First-principles data

DFT-r2SCAN predicts that a (02-21)-oriented Ba3Pd2 surface (space group No. 148) has a work function of 2.1 eV.
DFT-r2SCAN predicts that the (010) surface of NaFePt2 (space group Pnma) has a work function of 3.6 eV.
DFT-r2SCAN predicts that the (112) surface of MgAlGe (space group Pnma) has a work function of 3.9 eV.
DFT-r2SCAN gives a (130)-oriented W2Be3Si surface (space group No. 63) a work function of 4.8 eV.
DFT-r2SCAN predicts that a (001)-oriented TaIr4Ge surface (space group No. 139) has a work function of 4.7 eV.
DFT-PBEsol gives a (111)-oriented ZrPt5Al surface (space group No. 123) a work function of 4.9 eV.
DFT-r2SCAN gives the (010) surface of Ti7Ga2Sn2B8 (space group Pmn21) a work function of 4.5 eV.
DFT-r2SCAN predicts that a (11-23)-oriented Mg2Ni3Cu surface (space group No. 166) (spin polarization neglected) has a work function of 4.2 eV.